First-principles data

Compound  Case  Theory  Remark  Ge 2p core-level shift relative to the same atom in the defect-free structure [eV]
GeO2 on Ge(001)  Ge atom (bonded to 4 O at 1.71 to 1.85 Å; 2.3 Å from the defect's centre; 3.3 Å into the amorphous GeO2 from the interface) at interstitial H (charge +1; 1.7 Å into the amorphous GeO2 from the interface) in a stack  HSE06 ΔSCF  atoms' shifts narrowly missed their lab check; one small model of the interface  1.15